First-principles data

F6 Na1 U1 (space group R-3) / SevenNet-0 (machine-learned potential) / formation energy per atom: -3.29 eV per atom
GeO (space group Pmma) / MACE-MPA-0 (machine-learned potential) (remark: doubtful: it includes the strain energy of another functional's geometry) / formation energy per atom: -1.07 eV per atom; vs lab value: GeO (phase not stated): formation enthalpy -262 kJ/mol (298 K)
NiPbH6 (space group R-3m) / RPA@r²SCAN / formation energy per atom: 0.30 eV per atom
Al4 Co2 Mn1 (space group I4mm) / DFT (PBEsol) (remark: not the ground state; doubtful) / formation energy per atom: -0.26 eV per atom
Al4 Ni1 Pt2 Ru1 (space group Cmmm) / MS2 (remark: doubtful: it includes the strain energy of another functional's geometry) / formation energy per atom: -0.86 eV per atom
Ag2 Ga4 In1 (space group C2/m) / vdW-DF3-opt1 (remark: doubtful: it includes the strain energy of another functional's geometry) / formation energy per atom: 0.06 eV per atom
Pt2 S2 Se4 Sn1 (space group P-3m1) / MS0 (remark: doubtful: it includes the strain energy of another functional's geometry) / formation energy per atom: -0.41 eV per atom
Sb1 Te6 Ti3 (space group R-3) / vdW-DF-cx (remark: doubtful: it includes the strain energy of another functional's geometry) / formation energy per atom: -0.50 eV per atom
Hf1 O10 Si1 Zr3 (space group R3m) / r2SCAN meta-GGA / formation energy per atom: -3.34 eV per atom
Al1 Mg2 (space group P2_1/m) / revTPSS / formation energy per atom: 0.04 eV per atom
Br2 La2 Si1 (space group P-3m1) / r²SCAN+D3(BJ) / formation energy per atom: -1.76 eV per atom
C7H6N4O (space group P-1) / rVV10 / formation energy per atom: 0.04 eV per atom